Calculated properties

Crystal  Symmetry  Case  Functional  Remark  Result
bare (0001) face of beta-Si3N4  -  surface Si atom (bonded to 3 N, and to O of the adsorbate; 1.6 Å below the adsorbate-free surface's top heavy atom) beside adsorbed atomic O, at a coverage of 0.67/nm²  r²SCAN ΔSCF on r²SCAN+rVV10 geometries  its lab check passed, but had no case like this; the surface is metastable, as it has a lower form; a bond of the surface opens  Si 2p3/2 core-electron binding energy (CEBE) from the adsorbate-free substrate's vacuum level on a scale anchored to one measured line 107.49 eV; Si 2p3/2 relative binding energy (substrate line set to zero) 0.68 eV; initial-state term of ΔEB(Si 2p3/2) relative to the substrate line 0.54 eV; Si 2p3/2 core-level shift from the substrate line (final-state part only) 0.14 eV
the aqueous cleavage of the Si-Si bond of SiHF2-SiH3 (a cluster model of silicon) by HF2⁻  -  3 further explicit waters, etchant at 1 mol/L, associative path  ωB97M-V/SMD//B3LYP-D4  this method missed its lab check  maximum Gibbs energy rise from the reactants or any minimum to a later transition state at 25 °C 62.2 kJ/mol; decadic logarithm of the Eyring–Polanyi rate per bond in s⁻¹ at 25 °C with etchant at 1 mol dm⁻³ 1.9; log_10 of the per-bond second-order Eyring rate constant (M⁻¹ s⁻¹) at 25 °C in the dilute limit 3.3
the aqueous cleavage of the Si-Cl bond of Si(SiH3)3-Cl (a cluster model of silicon after a halogen's etch) by acid hydrolysis with H3O⁺  -  3 further explicit waters, etchant at 1 mol/L, associative path  ωB97M-V/SMD//B3LYP-D4  this method missed its lab check; probably too high, as the hydronium must stay beside the bond  ΔE‡_elec(gas) contribution to ΔG‡ (25 °C) 94.9 kJ/mol; continuum solvation contribution to ΔG‡ at 25 °C -84.7 kJ/mol; ZPE correction to the activation free energy at 25 °C 6.7 kJ/mol; ΔH‡_thermal (25 °C, excl. ZPE) -6.2 kJ/mol; entropy term (-TΔS) of the free energy barrier at 25 °C 67.5 kJ/mol
otherwise H-covered GaN(0001)  -  reaction NH3(g) + CH3* → NH2* + CH4(g) (exchange with a surface group; the molecule's H atom bonds to the surface group's C atom, and the rest of the molecule stays on the surface) at a surface B atom next to Ga, H on three top atoms in four, a neighbouring Ga bears H, 1.05 nm² cell  transition-state theory on rev-vdW-DF2//r²SCAN+rVV10  not checked against measurements  log10 of the reaction rate per free site in s⁻¹ from the gas at 1 Torr and 700 °C 1.9; log10 of the reaction rate per free site in s⁻¹ from the gas at 1 Torr and 900 °C 2.1; log10 of the reaction rate per free site in s⁻¹ from the gas at 1 Torr and 1100 °C 2.2; log10 k (s⁻¹) for barrier crossing from the adsorbed state, 700 °C 4.3; log10 k (s⁻¹) for barrier crossing from the adsorbed state, 900 °C 5.8; log10 k (s⁻¹) for barrier crossing from the adsorbed state, 1100 °C 6.9
perovskite CaZrO3  -  (111) film at 0% biaxial strain, space group P21/c  DFT-PBEsol  not checked against measurements  calculated bandgap 3.93 eV
amorphous 2:1:1 indium-gallium-zinc oxide  -  O atom (neighbours In at 2.15 Å (which has 6 O), In at 2.19 Å (6 O), In at 2.25 Å (6 O), In at 2.27 Å (6 O)), quenched structure 3, no defects, broadening of 1 eV, energy axis shifted so the ZnO peak matches experiment  r²SCAN with half a core hole  such values missed their lab check; a learned potential made the glass  X-ray absorption onset E_onset at the O K edge (0.25 Mb criterion) 531.27 eV; normalized first moment of the O K-edge XAS spectrum over 528–548 eV 538.32 eV; X-ray absorption peak energy Ep (O K edge, 1st of 3 peaks) 533.3 eV; position of the 2nd of 3 oxygen K-edge absorption peaks 539.2 eV; hν at O K-edge XAS peak 3 of 3 546.5 eV
bare Ru(0001) slab  -  reaction Ru(dmbd)(CO)3 → Ru(dmbd)(CO)2* + CO* (Ru(dmbd)(CO)3 = tricarbonyl(2,3-dimethylbutadiene)ruthenium) at a full inhibitor layer of pyridine (bound by pyridine → pyridine*; 2.5 per nm²), less one molecule per cell,, in-plane cell area 1.57 nm², pressure of the gas 10 Pa  transition-state theory on optB88-vdW//r²SCAN+rVV10  not checked against measurements; an unconfirmed saddle; with estimated vibrations  Ea(from adsorbed state, 250 °C) in the Arrhenius rate law 0.07 eV; log10 of the surface reaction rate constant relative to the adsorbed state, k in s⁻¹, T = 250 °C 12.4; log10 of the backward rate constant (s⁻¹) at 250 °C 7.5; log10 γ (γ = reaction probability per collision) at 250 °C 0.0
gaseous TaHF2⁺  -  doublet, cation of: difluorohydridotantalum  ωB97X-D3(BJ)  -  Ta–H interatomic distance 1.739 Å; Ta–F distance (center to ligand) 1.803 Å; angle between two Ta–F bonds 120 degrees; narrowest F–Ta–H angle 110 degrees; widest F–Ta–H angle 111 degrees
gaseous VO(NH2)3  -  name: triamidooxovanadium  ωB97M-V//ωB97X-D3(BJ)  -  V 3d contribution to the orbital occupied by the extra electron at the optimized anion geometry 81 %; N 2p contribution to the orbital occupied by the extra electron at the optimized anion geometry 6 %; O 2p contribution to the orbital occupied by the extra electron at the optimized anion geometry 4 %; excess-electron orbital RMS radius (optimised anion) 1.2 Å
amorphous InGaZnO4  -  Zn atom (neighbours O at 1.94, 2.04 and 2.10 Å; H at 1.66 Å; nearest metal Ga at 3.00 Å; 1.59 Å from the defect) at an O vacancy holding one H (charge -1; as H on metal; the missing O was bonded to 2 In and 2 Zn; nearest metals Zn at 1.6 Å, Zn at 2.2 Å, In at 2.3 Å, In at 2.6 Å and Zn at 3.1 Å)  LAK on r²SCAN geometries  such values missed their lab check; a learned potential made the glass; it may ionize in a larger cell; metals trap two of the electrons, and in HSE06 such forms are almost never as stable as charge +1; includes a lasting rearrangement of the glass  zinc-67 quadrupolar coupling C_Q -16.9 MHz; EFG asymmetry parameter η 0.43
gaseous BeF2⁻  -  doublet, anion of: beryllium difluoride  ωB97X-D3(BJ)  the ion is at best metastable  Be Hirshfeld charge -0.24 e; net charge on each F atom from Hirshfeld population analysis -0.38 e; Be Hirshfeld spin population 0.90; spin population (Hirshfeld) of each fluorine atom 0.05
(2×1)-reconstructed Si(100) carrying one H on every dimer atom  -  etch step F2(g) → F (on a further Si) + F (on its neighbour Si), with the surface's Si-Si and Si-Si parted (the first reaction of F2 near the Si-Si back bond of (*Si)2(*SiH)SiH), surface unit cell of 1.18 nm²  r²SCAN+rVV10  this method missed its lab check on barriers; another bond may react more easily; no saddle was found  activation barrier relative to the initial state 0.00 eV
Pb2Bi2Te5  P-3m1  r2SCAN structure  DFT-HSE06  without dispersion, so weakly bound layers or chains may lie too far apart; its Fermi surface is small, so slight doping could change this greatly; it has a gap, or nearly one, in some functional, so may be no metal; this method found a gap on its coarse mesh, which may be false  ballistic-limit conductance per cross-sectional area, current crossing the (0001) plane 0.00987 ×10¹⁵ S/m²; ballistic-limit conductance per cross-sectional area, current crossing the (10-10) plane 0.0180 ×10¹⁵ S/m²; ballistic-limit conductance per cross-sectional area, current crossing the (11-20) plane 0.0181 ×10¹⁵ S/m²; ballistic-limit conductance per cross-sectional area, current crossing the (10-11) plane 0.0176 ×10¹⁵ S/m²
cubic Cu  Fm-3m  substitutional P on the Cu site at the (111) intrinsic stacking fault  RPBE on r²SCAN geometries  not checked against measurements  ΔE_seg (site adjacent to the fault plane, nearest position, negative = segregation favored) -0.101 eV
gaseous Zn(SiCl3)Cl  -  name: chloro(trichlorosilyl)zinc  r²SCAN-D4//ωB97X-D3(BJ)  not checked against measurements  vertical IP 10.19 eV; ionization energy (adiabatic) 9.70 eV; VEA 0.34 eV; electron affinity E(optimized neutral) − E(optimized anion) 1.40 eV; anion vertical electron detachment energy (VEDE) 2.55 eV
one Pt atom on a perfect InSe monolayer without a substrate  -  -  rev-vdW-DF2 on r²SCAN+rVV10 geometries  the same calculation in r2SCAN+rVV10 missed its lab check  binding energy at the global-minimum site with respect to the free atom, positive if bound 5.42 eV; energy at the top of the pass-through barrier, relative to the atom far from the sheet -3.55 eV
HfO2:Ti (6.25 cat%) in the monoclinic P21/c phase  -  epitaxially strained to the (111) plane of the polar phase at -1% biaxial strain, in its own lowest-energy orientation, single Hf30Ti2O64 SQS  DFT-r2SCAN  not checked against measurements; the monoclinic phase is strongly distorted  pseudocubic short-axis length 5.032 Å; intermediate-length cell edge in the pseudocubic setting 5.147 Å; longest pseudocubic lattice parameter 5.372 Å
an isolated pair of neutral Mn and Rb atoms  -  lowest electronic state found, relative to the separate atoms  scalar-relativistic PBE0  not checked against measurements  energy relative to the separated atoms at R = 0.25 Å 9581.7 eV; energy relative to the separated atoms at R = 0.3 Å 6331.7 eV; energy relative to the separated atoms at R = 0.35 Å 4265.7 eV; energy relative to the separated atoms at R = 0.4 Å 2919.5 eV; energy relative to the separated atoms at R = 0.45 Å 2077.3 eV; energy relative to the separated atoms at R = 0.5 Å 1527.7 eV
single S vacancy in a freestanding 1T-PtS2 monolayer  -  -  r²SCAN+rVV10  such values missed their lab check  (−2/−1) CTL above the VBM 2.76 eV; (−2/−1) CTL below the CBM -0.70 eV; (-1/-2) charge transition level relative to the vacuum level -3.92 eV
a-Ga-Zn-O (cation ratio Ga:Zn = 1:5)  -  Zn atom (bonded to 4 O; 2.60 Å from the defect) at interstitial H (charge +1; as a hydroxyl; nearest metals Zn at 2.4 Å, Zn at 2.6 Å, Zn at 2.6 Å, Zn at 3.0 Å and Ga at 3.0 Å)  LAK on r²SCAN geometries  such values missed their lab check; a learned potential made the glass  zinc-67 quadrupolar coupling C_Q -24.2 MHz
Co substituting for Ni at the Σ3 (111)[1-10] symmetric tilt grain boundary in CsCl-type NiAl  -  most stable site, one solute atom per 0.57 nm²  DFT-r2SCAN  -  closest Co-Al separation at the solute atom 2.48 Å; closest Co-Ni separation at the solute atom 2.75 Å; Bader partial charge of the Co impurity atom -1.67 e; Hirshfeld-projected local moment on the Co impurity atom 0.99 μ_B; cobalt solute atomic volume from Voronoi analysis 11.8 Å3
Mo deposition on an Mo(110) substrate by thermal ALD with sequential exposures to MoCl5 and then (CH3)2NNH2  -  doses: 10 Pa for 2 s then 100 Pa for 10 s, with 5 s purges  a mean-field microkinetic model on RPBE//rev-vdW-DF2 (worse than guessing on published processes)  this model missed its lab check; etching, with solid C favoured; that may be false, as this functional puts deposition too far uphill; etching may be this functional's error  net Mo loading per cycle at T = 400 °C -0.31 atoms/nm²
gas-phase reaction WO(OtBu)4 → WO(OH)(OtBu)3 + Me2C=CH2  -  -  r²SCAN-D4//PBE0-D3(BJ)  not checked against measurements  reaction enthalpy ΔHr at T = 298 K 63.0 kJ/mol
Σ9 (111)/(-1-15)[1-10] asymmetric tilt grain boundary in rock-salt HfN  -  -  DFT-PBEsol  not checked against measurements; a lower structure may exist  work of separation, W_sep 3.15 J/m2
a-Ta2O5 with OH coverage of 4.7 nm⁻²  -  C atom (in C2H6Al; bonded to 3 H and Al; one of 2 alike) of the adsorbed product of the step O-H* + AlMe3 → O-AlMe2* + CH4, at a coverage of 0.79/nm²  r²SCAN ΔSCF on r²SCAN+rVV10 geometries  its lab check passed, but had no case like this; one small patch, and a learned potential made the glass; the surface is metastable, as it has a lower form; the product may have lower forms  C 1s core-electron binding energy (CEBE) from the adsorbate-free substrate's vacuum level on a scale anchored to one measured line 287.40 eV
SiO2 layer on Si(001) (model no. 3)  -  Si dangling bond (backed by three Si, a centre of the Pb family) with added OH near the interface, at a depth of 0.9 Å in the Si from interface 1  HISS  one site in one model; shallow levels aren't counted; a lower structure may be missing; includes a wider rearrangement of the stack  q for all EF within the Si band gap 0.00 e
bare GaN (10-10) substrate  -  surface Ga atom (bonded to 3 N, and to N of the adsorbate; 0.1 Å above the adsorbate-free surface's top heavy atom) beside the adsorbed product of the step SiMe3(NMe2) → SiMe3* + NMe2*, at a coverage of 1.01/nm²  r²SCAN ΔSCF on r²SCAN+rVV10 geometries  its lab check passed, but had no case like this; the product may have lower forms  Ga 2p3/2 relative binding energy (substrate line set to zero) 0.18 eV; initial-state term of ΔEB(Ga 2p3/2) relative to the substrate line 0.00 eV; Ga 2p3/2 core-level shift from the substrate line (final-state part only) 0.18 eV
amorphous 1:1:2 indium-gallium-zinc oxide  -  O atom (neighbours Ga at 1.92 Å (which has 4 O), Zn at 1.97 Å (4 O), Zn at 1.99 Å (4 O), Zn at 2.05 Å (4 O); 2.48 Å from the defect) at an O vacancy (charge +2; the missing O was bonded to 1 In and 3 Zn; nearest metals Zn at 2.0 Å, Zn at 2.0 Å, Zn at 2.3 Å, In at 2.4 Å and In at 3.3 Å)  HSE06 ΔSCF on r²SCAN geometries  not checked against measurements; a learned potential made the glass; includes a lasting rearrangement of the glass; without the cell's charged background, about 0.2 eV higher per unit of positive charge  O 1s binding energy relative to the average for oxygen in the defect-free film 0.89 eV
Al(CH3CH(CH2)CH3)2Cl* decomposition to Al(CH3CH(CH2)CH3)2* + Cl* on the Al termination of Al3Ta(110)  -  -  r²SCAN+rVV10//rev-vdW-DF2  the same calculation in rev-vdW-DF2 missed its lab check; a pose with a barely broken bond is lower; the top lies below the separated reactants or products  barrier height from the adsorbed reactant to the transition state 0.43 eV
dissociative electron attachment to gas-phase WO2Cl yielding O⁻ and WOCl  -  -  CCSD(T)//ωB97X-D3(BJ)  not checked against measurements; some of this molecule's thresholds have a large triples correction  thermochemical reaction threshold ΔE(0 K) 5.72 eV
the aqueous cleavage of the B-N bond of B(OH)2-NHB(NH2)2 (a cluster model of boron nitride) by HF  -  3 further explicit waters, etchant at 1 mol/L, associative path  r²SCAN-D4/SMD//B3LYP-D4  this method missed its lab check; the change with temperature is unreliable  decadic logarithm of the Eyring–Polanyi rate per bond in s⁻¹ at 80 °C with etchant at 1 mol dm⁻³ 3.3
NiCl2 surface with (10-14) orientation  -  reaction Ni(CO)* + CO(g) → Ni(CO)2* at a top Ni atom (originally bonded to 5 Cl), surface unit cell of 1.44 nm²  ωB97M-V//r²SCAN+rVV10  not checked against measurements  reaction energy of the ligand uptake step 0.40 eV